Calculated properties

Na3TeO3F3 (R3) by r2SCAN -> volume 13.3 Å³ per atom
LuNiF6 (R-3), in the LuRhF6 lattice by r2SCAN -> largest spin moment on one atom 2.256 μB
K2YO6I (Fm-3m), +3% biaxial strain in the (001) plane by MACE-MPA-0 (machine-learned potential) -> energy relative to the unstrained cell 18.68 meV/atom, mean in-plane stress, positive in tension 6.320 GPa
ZrPtGe (P-6m2) by r2SCAN -> density of states within about 0.2 eV of the Fermi level 0.363 states/eV per atom, mean Fermi velocity 5.650 10⁵ m/s, energy relative to the F-43m structure 134.7 meV/atom
WTi3C4 (I4/mmm) by r2SCAN -> computed band gap 0.00 eV
Li3Ga (Fm-3m), biaxially strained by -2.4% in the (110) plane by HSE06 -> lowest optical phonon at the zone centre (negative if imaginary) 208.8 cm⁻¹
scheelite CaWO4, at 3 GPa by r2SCAN -> lowest optical phonon at the zone centre (negative if imaginary) 83.62 cm⁻¹
GeSi7 (Cm), biaxially strained by -2.4% in the (001) plane by Tersoff (force field) (remark: without LO-TO splitting) -> highest zone-center phonon 554 cm⁻¹